[evGW0@r²SCAN] magnesium iodide (P3m1, no. 156): calculated energy gap = 5.58 eV
[r2SCAN] Ba₄O₃ (P4̄3m, no. 215): calculated energy gap = 0.32 eV
[HSE06] BaZnSe2 (P42/m): calculated energy gap = 2.86 eV
[LDA] VRbBr₃, (10-10) film, ca. 13 Å thick: calculated energy gap = 0.00 eV
[HISS] AgAu₂ (Pnma, no. 62), (100) surface plane, d_slab = 8.7 Å: calculated energy gap = 0.00 eV
[HSE03+SOC] BiPt₂Y₂ (P4/mbm, no. 127), (100) surface plane, d_slab = 11.8 Å: calculated energy gap = 0.00 eV
[HSE06] corundum-type vanadium(III) oxide (R3̄c, no. 167) (remark: doubtful): calculated energy gap = 0.71 eV [experiment: V2O3 (monoclinic, C2/c): optical gap = 0.66 eV (low-temperature insulating phase)]
[HSE06] Sr₂AsCl (R3̄m, no. 166), (112̄0) surface plane, d_slab = 4.5 Å: calculated energy gap = 1.73 eV
[HSE06] V₃B₄ (C2/m, no. 12): calculated energy gap = 0.00 eV
[HISS] Ti5WGe2Si2 (Cmmm), (010) surface, 8.7 Å film: calculated energy gap = 0.00 eV
[HSE06] HfCu₂Ba₂S₅ (C2/m, no. 12), (010) surface plane, d_slab = 3.9 Å: calculated energy gap = 2.94 eV
[HSE06] Sn₂Pb₃Se₅, (010) film, t_film ≈ 9 Å, surface ∥ parent {100}_cubic: calculated energy gap = 0.90 eV
[HSE06] In₂Cu₃ (P3̄m1, no. 164), (0001) surface plane, d_slab = 5.4 Å: calculated energy gap = 0.00 eV
[DD-r²SCANH] SnTiPbBaO₆ (Pmmm, no. 47): calculated energy gap = 4.30 eV
[HSEsol] Nb₂Ti₂ZrN₅ (I4mm, no. 107), (110) surface plane, d_slab = 6.5 Å: calculated energy gap = 0.00 eV
[r²SCAN+SOC] AgLaMgSi₂ (I4̄m2, no. 119), (100) surface plane, d_slab = 8.5 Å: calculated energy gap = 0.00 eV